Simulation summary

## substrate-free HfO2 film 6 cation layers thick, cut parallel to the (-111) plane of the monoclinic P21/c crystal, with 2 H2O taken up on each face, doped with 2 Gd for Hf and 1 O vacancy per 44 Å² cell, dopants in the outermost cation layer
one-shot HSE06 on r2SCAN+rVV10 orbitals and geometries results
remark: not checked against measurements
energy to dissolve cubic bixbyite Gd2O3 in the host and precipitate monoclinic HfO2: -0.188 eV per Gd

## free-standing (001) slab of antipolar orthorhombic (Pbca) ZrO2 with 6 cation layers, indexed on a 10.1 × 5.3 × 5.1 Å cell, bare, doped with 2 Gd for Zr and 1 O vacancy per 53 Å² cell, dopants in the outermost cation layer
LDA on r2SCAN+rVV10 geometries results
remark: not checked against measurements; includes a lasting rearrangement of the host
energy to dissolve cubic bixbyite Gd2O3 in the host and precipitate monoclinic ZrO2: -0.353 eV per Gd
doping-induced change in the vacuum level difference (dopant-side surface minus opposite surface): -0.07 eV